DFT results

Compound  Method  Extra volume due to the impurity atom [Å^3]  Energy retained once the dopant has been removed [eV]  Magnitude of the irreversible volume change left after dopant removal [Å^3]
B in a void of the film (site 2, with 1 Ti and 2 Si as neighbours) at a contact of amorphous Ti0.50Si0.50 on Si, sample 4  DFT (r2SCAN)  15.2  0.00055  0.22